ZrPtS₄ (C2/m, No. 12), ε_[001] = -1.6%, uniaxial | rVV10 | min. optical phonon freq. at Γ (imag. as negative) -110.4 cm-1
Cd₃Hg₅S₈ (P3m1, No. 156) | Stillinger-Weber (force field) | min. optical phonon freq. at Γ (imag. as negative) 24.07 cm-1
In₃SbP₂ (I4̄m2, No. 119), -1.5% biaxial strain in (110), no Poisson relaxation | LDA+SOC | min. optical phonon freq. at Γ (imag. as negative) 36.47 cm-1
SrCa₃F₈ (Pm3̄m, No. 221), ε_[111] = +3%, uniaxial | GGA-PBEsol | min. optical phonon freq. at Γ (imag. as negative) 102.0 cm-1 | mean clamped-ion dielectric constant 2.300 | n_avg (long-wavelength limit, mean over directions) 1.517 | ne − no -0.006
ZnSiSb₂ (P3m1, No. 156) | PET-OMAD-S (machine-learned potential) | min. optical phonon freq. at Γ (imag. as negative) 42.10 cm-1
YTi₂NbO₈ (I4̄, No. 82) | MACE-MPA-0 (machine-learned potential) | min. optical phonon freq. at Γ (imag. as negative) 76.35 cm-1
Fe₅Pd (P3̄m1, No. 164) | MACE-MPA-0 (machine-learned potential) | min. optical phonon freq. at Γ (imag. as negative) 38.27 cm-1
ScBi₂AlO₆ (P6̄m2, No. 187) | r²SCAN | min. optical phonon freq. at Γ (imag. as negative) 42.81 cm-1
LuNiFeO₄ (R3m, No. 160) | PET-OMat-S (machine-learned potential) | min. optical phonon freq. at Γ (imag. as negative) 86.09 cm-1
YAlN₂ (P3m1, No. 156) | PET-OMAD-S (machine-learned potential) | min. optical phonon freq. at Γ (imag. as negative) 32.90 cm-1
SrPbZr₂O₆ (Pmm2, No. 25) | MACE-MPA-0 (machine-learned potential) | min. optical phonon freq. at Γ (imag. as negative) 50.20 cm-1
InBAsSb (R3m, No. 160) | MACE-MPA-0 (machine-learned potential) | min. optical phonon freq. at Γ (imag. as negative) 57.98 cm-1
GeSiO4 (C2221), +0.5% biaxial strain in the (010) plane | GGA-PBEsol | min. optical phonon freq. at Γ (imag. as negative) 57.48 cm-1
VCoSi (F4̄3m, No. 216), uniaxially strained by +3% along [001], zero transverse strain | GGA-PBE | min. optical phonon freq. at Γ (imag. as negative) 265.7 cm-1
alpha-CsPbI₃ (Pm3̄m, No. 221), at 2 GPa | LDA | min. optical phonon freq. at Γ (imag. as negative) -35.78 cm-1
Al₄AsPTe₃ (P6̄m2, No. 187) | MACE-MPA-0 (machine-learned potential) | min. optical phonon freq. at Γ (imag. as negative) -130.9 cm-1
NaLi₅Bi₂ (P3m1, No. 156) | PET-OMat-S+D3(BJ) (machine-learned potential) | min. optical phonon freq. at Γ (imag. as negative) 37.41 cm-1
h-BN (P63/mmc), -0.8% uniaxial strain along [1-100] | rev-vdW-DF2 | min. optical phonon freq. at Γ (imag. as negative) 36.28 cm-1
ScInO₃ (R3c, No. 161), at the lattice parameters of InGaO₃ | GGA-PBEsol | min. optical phonon freq. at Γ (imag. as negative) 151.5 cm-1 | mean clamped-ion dielectric constant 4.664 | n_avg (long-wavelength limit, mean over directions) 2.160 | ne − no -0.083
InB3N4 (P3m1) | PET-MAD-S 1.6 (machine-learned potential) | min. optical phonon freq. at Γ (imag. as negative) 127.7 cm-1
In5PAs4 (I-4), +1% biaxial strain in the (001) plane | GGA-PBEsol | min. optical phonon freq. at Γ (imag. as negative) 58.95 cm-1
BiSbSe₂Te, isolated sheet | GGA-PBE | min. optical phonon freq. at Γ (imag. as negative) 43.51 cm-1
CdZnSSe (P3m1, No. 156), ε_[0001] = -0.8%, uniaxial | Stillinger-Weber (force field) | min. optical phonon freq. at Γ (imag. as negative) 93.86 cm-1
spinel TiS₂, (001) biaxial strain, ε = +2.25% | PET-OMAD-S+D3(BJ) (machine-learned potential) | min. optical phonon freq. at Γ (imag. as negative) 116.8 cm-1